When Pb in the Al matrix (T = 600 K) is calculated with DFT-r2SCAN, the grain boundary segregation free energy is -0.942 eV, the minimum segregation energy is -1.32 eV and the excess volume per solute atom is 16.9 Å³.

We ran DFT-r2SCAN on Ge in the Cu matrix (T = 800 K) and found that its grain boundary segregation free energy is -0.379 eV, its minimum segregation energy is -0.565 eV and its excess volume per solute atom is 3.68 Å³.

We ran DFT-r2SCAN on C in the Ag matrix (T = 650 K) and found that its grain boundary segregation free energy is -0.191 eV, its minimum segregation energy is -0.491 eV and its excess volume per solute atom is 10.6 Å³.

We ran DFT-r2SCAN on Cu in the Ag matrix (T = 700 K) and found that its grain boundary segregation free energy is -0.196 eV, its minimum segregation energy is -0.310 eV and its excess volume per solute atom is -5.38 Å³.

When C in the Al matrix (T = 600 K) is calculated with DFT-r2SCAN, the grain boundary segregation free energy is -0.486 eV, the minimum segregation energy is -0.771 eV and the excess volume per solute atom is 6.55 Å³.

We ran DFT-r2SCAN on S in the Cu matrix (T = 900 K) and found that its grain boundary segregation free energy is -0.905 eV, its minimum segregation energy is -1.27 eV and its excess volume per solute atom is 3.91 Å³.

We ran DFT-r2SCAN on Mo in the Ag matrix (T = 450 K) and found that its grain boundary segregation free energy is -0.034 eV, its minimum segregation energy is -0.066 eV and its excess volume per solute atom is 1.73 Å³.

We ran DFT-r2SCAN on Ag in the Al matrix (T = 750 K) and found that its grain boundary segregation free energy is -0.218 eV, its minimum segregation energy is -0.273 eV and its excess volume per solute atom is 1.89 Å³.

When Se in the Ag matrix (T = 500 K) is calculated with DFT-r2SCAN, the grain boundary segregation free energy is -0.366 eV, the minimum segregation energy is -0.624 eV and the excess volume per solute atom is 5.09 Å³.

When Ti in the Cu matrix (T = 550 K) is calculated with DFT-r2SCAN, the grain boundary segregation free energy is -0.428 eV, the minimum segregation energy is -0.527 eV and the excess volume per solute atom is 5.16 Å³.

We ran DFT-r2SCAN on Si in the Al matrix (T = 900 K) and found that its grain boundary segregation free energy is -0.319 eV, its minimum segregation energy is -0.355 eV and its excess volume per solute atom is -2.28 Å³.

When Pd in the Ni matrix (T = 700 K) is calculated with DFT-r2SCAN, the grain boundary segregation free energy is -0.388 eV, the minimum segregation energy is -0.669 eV and the excess volume per solute atom is 5.12 Å³.

We ran DFT-r2SCAN on Be in the Pt matrix (T = 800 K) and found that its grain boundary segregation free energy is -0.081 eV, its minimum segregation energy is -0.860 eV and its excess volume per solute atom is -4.96 Å³.

When Be in the Al matrix (T = 650 K) is calculated with DFT-r2SCAN, the grain boundary segregation free energy is -0.357 eV, the minimum segregation energy is -0.645 eV and the excess volume per solute atom is -6.40 Å³.

We ran DFT-r2SCAN on V in Cu at 650 K and found that its grain boundary segregation free energy is -0.328 eV, its minimum segregation energy is -0.405 eV and its excess volume per solute atom is 3.91 Å³.

When Sb in the Cu matrix (T = 550 K) is calculated with DFT-r2SCAN, the grain boundary segregation free energy is -0.722 eV, the minimum segregation energy is -1.09 eV and the excess volume per solute atom is 11.6 Å³.

We ran DFT-r2SCAN on Ca in the Cu matrix (T = 550 K) and found that its grain boundary segregation free energy is -1.34 eV, its minimum segregation energy is -1.51 eV and its excess volume per solute atom is 14.2 Å³.

We ran DFT-r2SCAN on Zr in the Cu matrix (T = 800 K) and found that its grain boundary segregation free energy is -1.00 eV, its minimum segregation energy is -1.22 eV and its excess volume per solute atom is 11.8 Å³.

When Ta in the Ag matrix (T = 850 K) is calculated with DFT-r2SCAN, the grain boundary segregation free energy is -0.122 eV, the minimum segregation energy is -0.176 eV and the excess volume per solute atom is 0.152 Å³.

When Ta in Cu at 600 K is calculated with DFT-r2SCAN, the grain boundary segregation free energy is -0.586 eV, the minimum segregation energy is -0.716 eV and the excess volume per solute atom is 7.86 Å³.

When S in the Ag matrix (T = 650 K) is calculated with DFT-r2SCAN, the grain boundary segregation free energy is -0.484 eV, the minimum segregation energy is -0.754 eV and the excess volume per solute atom is 1.37 Å³.

We ran DFT-r2SCAN on C in the Cu matrix (T = 850 K) and found that its grain boundary segregation free energy is -0.702 eV, its minimum segregation energy is -0.960 eV and its excess volume per solute atom is 9.58 Å³.

When N in Ag at 750 K is calculated with DFT-r2SCAN, the grain boundary segregation free energy is -0.194 eV, the minimum segregation energy is -0.578 eV and the excess volume per solute atom is 11.4 Å³.

When V in the Ag matrix (T = 450 K) is calculated with DFT-r2SCAN, the grain boundary segregation free energy is -0.033 eV, the minimum segregation energy is -0.056 eV and the excess volume per solute atom is -0.747 Å³.